Simulation summary

According to DD-PBE0 on HSE06 geometries, a pair made of Ca substituting for Ga and Be substituting for Ga in gallium nitride (GaN) (charge -1, spin 1/2, about C1 symmetry, nucleus: Ga with 4 N at 1.94 to 1.96 Å, 4.46 Å from the atom with the most spin) (remark: the sign means little, as η is near 1) has a quadrupole coupling eQVzz/h of ⁶⁹Ga of -3.37 MHz.